Formula	Space group	System	Method	Remark	Result
Zn5NiPd	P4/mmm, No. 123	Pt atom occupying a Ni lattice site (Pt(Ni)), 1 in 4	GGA-PBEsol	doubtful	substitution energy -0.6 eV
LiNbO3-type MgTiO3	R3c	Mn substituting for Ti, 12.5% Mn	TASK	-	net spin moment of the cell 3 μB; largest spin moment on one atom 3.051 μB
AgAl7	Fm-3m	Zn substituting for Al (next to 2 Ag and 10 Al), 1 in 28	r2SCAN+D3(BJ)	-	substitution energy 0.1 eV
Zn6Mo	Fm-3m, No. 225	Au atom occupying a Zn lattice site (Au(Zn)), 1 in 24	GGA-PBEsol	-	density of states within about 0.4 eV of the Fermi level 0.626 states/eV per atom
BaYCo4P4	P4/mmm	(101) surface, 14.1 Å film	GGA-PBEsol	-	work function 4.5 eV
(110)-oriented AuV2S4 surface	Imm2, No. 44	12.3 Å film	r²SCAN	-	electron affinity 4.8 eV
AgCaF4	I4/mcm, No. 140	Br atom occupying a F lattice site (Br(F)), 1 in 16	SevenNet-l3i5 (machine-learned potential)	-	substitution energy 2.7 eV
ordered Mg0.5Zn0.25Cd0.25S0.75Se0.25	Amm2, No. 38	-	GGA-PBEsol	-	bulk modulus 59 GPa